Simulation summary

1. BaSrZnTeO6 [No. 216]: PBE (remark: doubtful: the cell and its end members may not have kept one structure) formation energy referenced to the Fm-3m phases of Ba2ZnTeO6 and Sr2ZnTeO6 6.396 meV/atom